DFT results

[DFT (PBEsol)] MoTa6, thin (10-11)-oriented layer, ~8 Å slab cut parallel to {653} of the cubic parent structure, with V occupying the outermost Ta sites: avg. NN distance rNN = 2.659 Å, out-of-plane distance between the outermost atoms = 7.083 Å, distance from a substituted site to the nearest host atom in the film = 2.495 Å
[HSE06 hybrid DFT] HfSnPtS6, sheet: CBM depth below vacuum = 4.7 eV
[DFT (PBEsol)] MnNaCl3 (R-3, No. 148), neutral chlorine interstitial, 30 atoms per supercell: computed largest spacing between adjacent energy levels near the Fermi level = 0.811 eV, computed energy gap between occupied and unoccupied states = 0.000 eV
[DFT (PBEsol)] Sc2BaAs2 (I4/mmm, No. 139): volume = 26 Å3/atom
[r2SCAN+rVV10] Pb4S3Se (Fmm2), neutral S-on-Pb antisite (next to 5 S and 1 Se), 32-atom cell (remark: doubtful: the moment doesn't fit the electron count, so bands are partly filled on this k-mesh): net spin magnetisation per cell = 1.855 Bohr magnetons, maximum local spin moment = 0.543 Bohr magnetons
[MACE-MPA-0 (machine-learned potential)] SiSO (I2_12_12_1, No. 24): compression modulus = 34 GPa
[r2SCAN meta-GGA] Cu7SrO12 (Im-3, No. 204), nickel-for-copper substitution (4-fold site), substitution level 1/14: average DOS within approximately ±0.4 eV of the Fermi level = 0.427 states/eV per atom, spin polarisation of the electronic states near the Fermi level = -2.66 %, net spin magnetisation per cell = 0.995 Bohr magnetons, maximum local spin moment = 0.909 Bohr magnetons
[r2SCAN+SOC] CuAu4 (C2/m, No. 12), neutral copper vacancy defect, 30-atom simulation cell, Au-rich chemical potentials: E_f = 0.5 eV
[PET-MAD-S 1.6 (machine-learned potential)] SnCsSb (C2/m, No. 12): Voigt–Reuss–Hill shear modulus = 7.52 GPa, Hill Young's modulus EH = 19.22 GPa, Poisson's ratio (Voigt–Reuss–Hill average) = 0.278, polycrystalline P-wave velocity = 2.247 km/s, S-wave velocity of the polycrystalline material = 1.245 km/s, θD from the mean sound velocity = 118.2 K
[HSEsol] In2Mg2Ca3, thin (001)-oriented layer, around 10 Å in thickness, indices relative to the ordered structure's axes, outermost Ca exchanged for Ba: electron work function = 2.0 eV
[r2SCAN meta-GGA] GaInSb2 (Pmc2_1, No. 26), (0 1 0) surface plane, 7.7 Å thick film: avg. NN distance rNN = 2.724 Å, z_max − z_min of the slab's atomic positions = 5.665 Å, min. internuclear distance = 2.707 Å
[PET-OMat-S (machine-learned potential)] CrW4Ta3 (P4/mmm, No. 123): lowest optical-branch frequency at the BZ center (negative for an imaginary mode) = 52.06 1/cm
[HSE06+D3(BJ)] MoWS3Te (R3m, No. 160): computed largest spacing between adjacent energy levels near the Fermi level = 0.788 eV, computed energy gap between occupied and unoccupied states = 0.788 eV
[r2SCAN meta-GGA] Cu3Ca2O5 (Cmmm, No. 65), (1 0 0) surface plane, 3.8 Å thick film: electron work function = 4.6 eV
[r2SCAN+SOC] Ga2PtZr (Pnma, No. 62) (remark: doubtful: it includes the strain energy of another functional's geometry): ΔEf = -0.8 eV/atom
[r2SCAN+SOC] TiPt2Al (P4/mmm), (110) surface, 6.0 Å film (remark: doubtful): average DOS within approximately ±0.2 eV of the Fermi level = 0.791 states/eV per atom
[PET-OMAD-S (machine-learned potential)] AlZnY2 (Amm2, No. 38), lithium-for-zinc substitution, substitution level 1/6: energy of substitution = 1.0 eV
[BLYP] Mo2WTaC4 (P3m1, No. 156): average DOS within approximately ±0.4 eV of the Fermi level = 0.353 states/eV per atom
[r2SCAN meta-GGA] Ni2Pt7, thin (11-20)-oriented layer, ~7 Å thick ({211} of the parent cubic lattice): average DOS within approximately ±0.2 eV of the Fermi level = 1.028 states/eV per atom, spin polarisation of the electronic states near the Fermi level = -29.98 %, maximum local spin moment = 1.262 Bohr magnetons
[SevenNet-0 (machine-learned potential)] NpSbTe (P4/nmm, No. 129), neutral tellurium antisite on the antimony site, 24 atoms per supercell, pure elements as reference: E_f = -0.2 eV
[r2SCAN meta-GGA] Mg2HgS2Te (P3m1, No. 156): me* = 0.14 m0
[r2SCAN+rVV10] TiNi (Pnma, No. 62), (0 1 0) surface plane, 8.1 Å thick film: electron work function = 4.5 eV
[AM05] monoclinic KO3Cl (P2_1/m, No. 11) (remark: doubtful: it includes the strain energy of another functional's geometry): ΔEf = -0.8 eV/atom [lab value: formation enthalpy -389.11 kJ/mol (298.15 K)]
[DFT (PBEsol)] Fe3LaSr2O9 (P-3m1, No. 164): volume = 11 Å3/atom
[HSE06 hybrid DFT] Pd2Pt5Fe5, thin (100)-oriented layer, around 12 Å in thickness, indices relative to the ordered structure's axes: net magnetic moment μ = 1.6 μ_B/atom
[r2SCAN meta-GGA] HfTiVSi2Ge (Pmmn): average DOS within approximately ±0.4 eV of the Fermi level = 0.616 states/eV per atom, largest normal-mode wavenumber at the simulation cell's Brillouin-zone center = 382.9 1/cm
[HSE06 hybrid DFT] TiCr2 (Fd-3m), Mo substituting for Cr, 1 in 16: average DOS within approximately ±0.4 eV of the Fermi level = 0.413 states/eV per atom
[mTASK] SnTi2ZrSe8, neutral selenium vacancy defect (next to 1 Sn and 2 Ti) in a sheet, 24 atoms per supercell (remark: doubtful): ionization potential (IP) = 5.7 eV
[DFT (PBEsol)] BaMg6Zn4 (P-6m2), Cu substituting for Zn (8-fold site), 1 in 12: average DOS within approximately ±0.4 eV of the Fermi level = 0.432 states/eV per atom
[r2SCAN+D3(BJ)] LaNbO4 (Cmc21), (010) surface, 14.6 Å film: CBM depth below vacuum = 3.3 eV
[DFT (PBEsol)] Cr3Se8 (R-3, No. 148), neutral selenium antisite on the chromium site, 33 atoms per supercell: average outward relaxation of the first-neighbor shell around the defect = 0.212 Å, largest displacement of a host atom = 0.224 Å
[DFT (PBEsol)] Zn6SeTe5 (Pm), neutral Zn vacancy (site 1 of 6), 24-atom cell, from the pure elements: E_f = 2.3 eV